Q: What does one-shot HSE06 on r2SCAN+rVV10 orbitals and geometries give for a freestanding Hf0.5Zr0.5O2 membrane with (101) faces and 6 cation layers, derived from the tetragonal P42/nmc polymorph (indexed on a 3.6 × 3.6 × 5.2 Å cell, Hf and Zr in alternate planes, bare, doped with 2 Sm for Hf and 1 O vacancy per 45 Å² cell, dopants in the outermost cation layer) (remark: not checked against measurements; the doped film is only metastable)?
A: The solution energy (taking up bixbyite Sm2O3 and giving off monoclinic HfO2) is -1.043 eV per Sm.

Task: estimate the r2SCAN on r2SCAN+rVV10 geometries result for a free-standing (101) film of 6 cation layers cut from tetragonal (P42/nmc) ZrO2 (indexed on a 3.6 × 3.6 × 5.2 Å cell, bare, doped with 2 Sm for Zr and 1 O vacancy per 45 Å² cell, dopants in the middle layers) (remark: not checked against measurements; the doped film is only metastable).
Answer: solution energy (taking up bixbyite Sm2O3 and giving off monoclinic ZrO2) -0.142 eV per Sm and magnitude of the change on doping in the vacuum-level step 0.05 eV